Compound	Symmetry	System	Method	Result
rhombohedral ordered AgTa0.5Nb0.5O3	R3	-	Meep, on r2SCAN with the gap of HSE06	wire-grid PER at 193 nm 37.4 dB; wire-grid transmittance T at λ = 193 nm 25 %
triclinic Mg3HfTaN5	P-1	gap: HSE06, wavelength: 193, period: 100, width: 30, height: 150	Meep, on r2SCAN with the gap of HSE06	wire-grid PER at 193 nm 39.3 dB; wire-grid transmittance T at λ = 193 nm 26 %
cubic Mn4CoNi3	Im-3m	-	r2SCAN	enthalpy of formation -0.29 eV atom⁻¹
(101)-oriented orthorhombic VB4 surface	Immm	-	r2SCAN	work function 4.66 eV
hexagonal TaMoAs2	P-6m2	-	r2SCAN, with independent particles	extinction coefficient κ of the film at a wavelength of 193 nm 2.90; 193 nm refractive index (RI) of the film 2.50; thickness for OD 3 at 193 nm 35 nm
(211)-oriented tetragonal Ca7ZrTi8N16 surface	P4mm	-	r2SCAN	surface formation energy 1.31 J/m²
triclinic SmYbHf2Si8C3N11	P1	temperature: 300	Boltzmann equation in r2SCAN	isotropic average of the lattice thermal conductivity at 300 K at the r2SCAN level 2.16 W/(m K); 300 K lattice thermal conductivity (LTC) in the lowest-κ direction from r2SCAN Boltzmann transport calculations 1.86 W/(m K); max/min LTC anisotropy at 300 K (DFT-r2SCAN + BTE) 1.30; average frequency-normalised phonon broadening at 300 K at the r2SCAN level 2.6 %; fractional contribution of intermode tunnelling to κ_ph at T = 300 K from the phonon Boltzmann equation in r2SCAN 20.64 %
(0001)-oriented hexagonal Mo2Zn3Ga surface	P63/mmc	-	r2SCAN	surface formation energy 1.72 J/m²
Ba2AuInO4	P4/mmm	-	r2SCAN	computed minimum direct energy gap 2.29 eV
Rb4Pt3S5	R-3	-	r2SCAN	net magnetic moment μ 0.00 Bohr magnetons per atom
hexagonal MgHf3N4	P63/mmc	-	r2SCAN	v_F (rms) 3.92 10⁵ m/s; unscreened plasma frequency along a 1.93 eV; plasma frequency for light polarized along b 1.93 eV; c-axis plasma frequency 1.54 eV
hexagonal CaNb2CN2	P63/mmc	-	r2SCAN	bulk modulus B_0 219 GPa